First-principles data

Compound; Space group; Case; Method; Volume [Å³ per atom]
VAu6Zn; P4/mmm; -; r2SCAN; 16.9
ZrCrPt6; P4/mmm; -; SevenNet-l3i5 (machine-learned potential); 15.9
PbLi2Dy; Fm-3m; -; r2SCAN; 20.9
Ti2RuNiBi2; I-42d; +1.6% biaxial strain in the (001) plane; r2SCAN; 19.7
Sr2NaKCl6; R3; uniaxially strained by +2.25% along [11-20]; r2SCAN; 31.2
Sn2CuNi; P21/m; -; PBEsol; 16.8
V2ZnMg3O8; R-3m; uniaxially strained by +1.2% along [0001]; r2SCAN; 10.4
Bi2AuAgSr2; P-4m2; uniaxially strained by +1% along [100]; PET-OMat-S (machine-learned potential); 31.3
PbLiNaK2O4; Cm; -; PBEsol; 15.1
PtSrGe2; R-3m; -; MACE-MPA-0 (machine-learned potential); 22.3
C6H14Cl4CoSb2; P21/c; -; r2SCAN+D3(BJ); 12.8
YbOCl; R-3m; uniaxially strained by -3% along [11-20]; rev-vdW-DF2; 17.9